DFT results

Task: estimate the r²SCAN+rVV10 result for lanthanum and phosphorus co-doped HfO2, monoclinic P21/c polymorph, 3.12% and 3.12% of cation sites respectively (zero pressure, one Hf30LaPO64 SQS).
Answer: monoclinic angle 98.7 degrees and volume per cation site 34.97 Å³

Task: estimate the r²SCAN+rVV10 result for scandium-doped ZrO2, monoclinic P21/c polymorph, 12.5% cation-site substitution, 3.12% of O sites vacant as compensation (polar-phase (001) in-plane lattice, ε∥ = -2%, this phase in its lowest-energy epitaxial orientation, single quasirandom Zr28Sc4O62 supercell).
Answer: monoclinic angle 97.9 degrees, volume per cation site 33.90 Å³ and mean in-plane stress (positive if tensile) -10.0 GPa